DD-PBE0 on HSE06 geometries run on ordered Hf₀.₅Zr₀.₅O₂ (space group Pc, No. 7), pair made of C on the O site and La on the Zr site, polar orthorhombic phase, Hf and Zr in alternate (001) planes, charge 0, spin 1/2, on the O site with 1 Hf and 2 Zr at a mean 2.11 Å, about C1 symmetry, nucleus: O with 1 C at 1.44 Å, 2 Hf at 2.28 to 2.37 Å and 2 Zr at 2.37 to 2.38 Å, 1.44 Å from the atom with the most spin finished: ¹⁷O A_iso = -9.38 MHz, anisotropic ¹⁷O hyperfine coupling constant b (A∥ = a + 2b) = -15.3 MHz, ¹⁷O CQ = -6.89 MHz, N↑ − N↓ in the atom's Voronoi cell = 0.094 electrons
PBEsol on HSE06 geometries run on α-Al₂O₃, pair made of Ga on the Al site and interstitial O, charge -1, spin 1/2, about C1 symmetry, nucleus: O with 3 Al at 1.81 to 1.96 Å and 1 Ga at 1.91 Å, 3.86 Å from the atom with the most spin (remark: this charge is never the stable one) finished: ¹⁷O A_iso = -29.8 MHz, anisotropic ¹⁷O hyperfine coupling constant b (A∥ = a + 2b) = -9.67 MHz, ¹⁷O CQ = -2.44 MHz, N↑ − N↓ in the atom's Voronoi cell = 0.055 electrons
DD-PBE0 on HSE06 geometries run on tetragonal GeO₂, Fe on the Ge site, charge +1, spin 3/2, about D2h symmetry, nucleus: O with 3 Ge at 1.87 to 1.94 Å, 4.3 Å from the atom with the most spin, mean of 2 alike finished: ¹⁷O A_iso = -0.11 MHz, anisotropic ¹⁷O hyperfine coupling constant b (A∥ = a + 2b) = 0.78 MHz, ¹⁷O CQ = 8.41 MHz, N↑ − N↓ in the atom's Voronoi cell = -0.014 electrons
PBEsol on HSE06 geometries run on cubic Y₂O₃, pair made of Ge on the Y site and Zr on the Y site, charge +1, spin 1/2, on the Y site with 6 O at a mean 2.28 Å and the Y site with 6 O at a mean 2.28 Å, about C1 symmetry, nucleus: O with 1 Ge at 1.85 Å and 3 Y at 2.34 to 2.52 Å, 1.85 Å from the atom with the most spin (remark: this charge is never the stable one) finished: ¹⁷O A_iso = -49.2 MHz, anisotropic ¹⁷O hyperfine coupling constant b (A∥ = a + 2b) = -12.4 MHz, ¹⁷O CQ = -5.00 MHz, N↑ − N↓ in the atom's Voronoi cell = 0.084 electrons
HSE06 hybrid DFT run on monoclinic HfO₂, pair made of C on the O site and Zr on the Hf site, charge +1, spin 1/2, on the O site with 3 Hf at a mean 2.08 Å, about C1 symmetry, nucleus: O with 2 Hf at 2.04 to 2.13 Å and 1 Zr at 2.10 Å, 2.74 Å from the atom with the most spin finished: ¹⁷O A_iso = -6.63 MHz, anisotropic ¹⁷O hyperfine coupling constant b (A∥ = a + 2b) = -4.01 MHz, ¹⁷O CQ = 0.64 MHz, EFG asymmetry (Vxx − Vyy)/Vzz = 0.76, N↑ − N↓ in the atom's Voronoi cell = 0.030 electrons, s contribution to the site's PAW-sphere spin magnetisation = 0.001 electrons
HSE06 hybrid DFT run on anatase TiO₂ (space group I4₁/amd, No. 141), pair made of Mg on the Ti site and N on the O site, charge 0, spin 1/2, about Cs symmetry, nucleus: O with 1 N at 1.36 Å and 3 Ti at 2.06 to 2.60 Å, 1.36 Å from the atom with the most spin finished: ¹⁷O A_iso = -33.1 MHz, anisotropic ¹⁷O hyperfine coupling constant b (A∥ = a + 2b) = -53.0 MHz, ¹⁷O CQ = -10.1 MHz, EFG asymmetry (Vxx − Vyy)/Vzz = 0.03, N↑ − N↓ in the atom's Voronoi cell = 0.292 electrons, s contribution to the site's PAW-sphere spin magnetisation = 0.006 electrons
DD-PBE0 on HSE06 geometries run on rutile SnO₂, Mo on the Sn site, charge +1, spin 1/2, about D2h symmetry, nucleus: O with 1 Mo at 1.99 Å and 2 Sn at 2.10 to 2.11 Å, 1.99 Å from the atom with the most spin, mean of 4 alike finished: ¹⁷O A_iso = 3.12 MHz, anisotropic ¹⁷O hyperfine coupling constant b (A∥ = a + 2b) = -3.48 MHz, ¹⁷O CQ = 3.75 MHz, N↑ − N↓ in the atom's Voronoi cell = 0.024 electrons
PBEsol on HSE06 geometries run on HfSiO4 (space group I41/amd), La on Hf's site next to Y on Hf's site, charge 0, spin 1, about C1 symmetry, nucleus: O with 1 Si at 1.60 Å, 1 Y at 2.29 Å and 1 La at 2.38 Å, 5.39 Å from the atom with the most spin (remark: the defect's images may have set the spin's place) finished: ¹⁷O A_iso = -4.30 MHz, anisotropic ¹⁷O hyperfine coupling constant b (A∥ = a + 2b) = -21.4 MHz, ¹⁷O CQ = -4.02 MHz, N↑ − N↓ in the atom's Voronoi cell = 0.268 electrons
DD-PBE0 on HSE06 geometries run on tetragonal SrTiO3 (space group I4/mcm), Os on Ti's site, charge +1, spin 3/2, about C1 symmetry, nucleus: O with 1 Os at 1.93 Å, 1 Ti at 2.05 Å and 2 Sr at 2.66 to 2.76 Å, 1.93 Å from the atom with the most spin, mean of 2 alike (remark: some of the distortion may be the host's own) finished: ¹⁷O A_iso = -2.33 MHz, anisotropic ¹⁷O hyperfine coupling constant b (A∥ = a + 2b) = 4.36 MHz, ¹⁷O CQ = -3.99 MHz, N↑ − N↓ in the atom's Voronoi cell = 0.164 electrons
r2SCAN on HSE06 geometries run on MgO, Pt on the Mg site, charge -1, spin 1/2, about D4h symmetry, nucleus: O with 5 Mg at 1.89 to 2.08 Å, 2.45 Å from the atom with the most spin, mean of 2 alike (remark: in a test radical the isotropic part was over 25% off the all-electron value) finished: ¹⁷O A_iso = 22.1 MHz, anisotropic ¹⁷O hyperfine coupling constant b (A∥ = a + 2b) = 1.91 MHz
r2SCAN on HSE06 geometries run on monoclinic ZrO₂ (space group P2₁/c, No. 14), pair made of Ga on the Zr site and a vacancy on the O sublattice, charge 0, spin 1/2, on the O site with 3 Zr at a mean 2.09 Å, about C1 symmetry, nucleus: O with 1 Ga at 2.01 Å and 2 Zr at 2.04 to 2.07 Å, 3.67 Å from the atom with the most spin (remark: this charge is never the stable one; in a test radical the isotropic part was over 25% off the all-electron value) finished: ¹⁷O A_iso = -23.3 MHz, anisotropic ¹⁷O hyperfine coupling constant b (A∥ = a + 2b) = -4.00 MHz
HSE06 hybrid DFT run on A-type La₂O₃, pair made of Al on the La site and Y on the La site, charge +1, spin 1/2, about C1 symmetry, nucleus: O with 1 O at 2.47 Å, 1 Y at 2.47 Å and 4 La at 2.58 to 3.17 Å, with the most spin (remark: a lower, rearranged state exists) finished: ¹⁷O A_iso = -43.0 MHz, anisotropic ¹⁷O hyperfine coupling constant b (A∥ = a + 2b) = -114 MHz, ¹⁷O CQ = -13.5 MHz, EFG asymmetry (Vxx − Vyy)/Vzz = 0.06, N↑ − N↓ in the atom's Voronoi cell = 0.779 electrons, s contribution to the site's PAW-sphere spin magnetisation = 0.011 electrons
PBEsol on HSE06 geometries run on ZnO, Mo on the Zn site, charge +3, spin 1/2, about Cs symmetry, nucleus: O with 4 Zn at 1.94 to 1.98 Å, 4.02 Å from the atom with the most spin, mean of 2 alike finished: ¹⁷O A_iso = -4.37 MHz, anisotropic ¹⁷O hyperfine coupling constant b (A∥ = a + 2b) = -0.65 MHz, N↑ − N↓ in the atom's Voronoi cell = 0.004 electrons
DD-PBE0 on HSE06 geometries run on zircon (ZrSiO₄), Al on the Si site, charge +1, spin 1, about C2 symmetry, nucleus: O with 1 Al at 1.79 Å and 2 Zr at 2.23 to 2.38 Å, with the most spin, mean of 2 alike (remark: a lower, rearranged state exists) finished: ¹⁷O A_iso = -23.9 MHz, anisotropic ¹⁷O hyperfine coupling constant b (A∥ = a + 2b) = -62.8 MHz, ¹⁷O CQ = -14.6 MHz, N↑ − N↓ in the atom's Voronoi cell = 0.857 electrons
HSE06 hybrid DFT run on α-quartz SiO₂ (space group P3₂21, No. 154), Cd on the Si site, charge -1, spin 1/2, about C1 symmetry, nucleus: O with 1 Si at 1.66 Å and 1 Cd at 2.40 Å, with the most spin finished: ¹⁷O A_iso = -42.7 MHz, anisotropic ¹⁷O hyperfine coupling constant b (A∥ = a + 2b) = -132 MHz, ¹⁷O CQ = -15.1 MHz, EFG asymmetry (Vxx − Vyy)/Vzz = 0.49, N↑ − N↓ in the atom's Voronoi cell = 0.902 electrons, s contribution to the site's PAW-sphere spin magnetisation = 0.012 electrons